DFT results

RbKAgSb (space group Ama2) | MACE-MPA-0 (machine-learned potential) | Hill-averaged shear modulus GH: 6.15 GPa | E_Hill: 16.38 GPa | highest Gamma-point phonon wavenumber of the calculated cell: 185.0 cm^-1 | energy of mixing ΔE_mix (reference states: Rb2AgSb and K2AgSb, both in space group Cmcm): 6.723 meV atom⁻¹ | VRH Poisson's ratio: 0.332 | aggregate compressional wave velocity VP: 2.479 km/s
YNi3ZnAl (space group P2/m) | HSE12s+SOC | volume: 14.7 Å^3/atom
ScTeBr (space group C2/m) | rVV10 | average electron effective mass: 1.12 m₀
Hf3VC4 (space group Pm-3m) | MS-PBEl | enthalpy of formation: -0.74 eV per atom
YCu4Ag (space group F-43m), on the lattice of YPd4Ag | HSE06 | lowest ω_opt(Γ) (< 0 if imaginary): 70.88 cm^-1
CsNaHgSe2 (space group I-4m2) | PBEsol | volume: 29.6 Å^3/atom
TiAg5 (space group P-62m) | r2SCAN | ρλ along the c-axis: 11.65 10⁻¹⁶ Ω m²
FrLuO2 (space group P6_3/mmc) | r2SCAN | volume: 18.5 Å^3/atom